Computed values

FeMn2CoAl2 [I4/mmm] by MACE-MPA-0 (machine-learned potential) -> incompressibility 139 GPa
Lu2Mn3NiSn4 [C222] by hybrid DFT (HSE06) -> average DOS within approximately ±0.2 eV of the Fermi level 0.341 states/eV per atom, spin polarization near E_F -43.45 %, maximum local spin moment 4.298 Bohr magnetons
K2Na2TiTe4 [C222], under biaxial strain of +1% in the (100) plane by DFT (r2SCAN) (remark: without LO-TO splitting) -> highest optical phonon frequency at Γ 288 cm-1
Nb3Rh [Fm-3m] by DFT (PBEsol) -> minimum optical phonon frequency ω_min at the Γ point (imaginary modes negative) 170.9 cm-1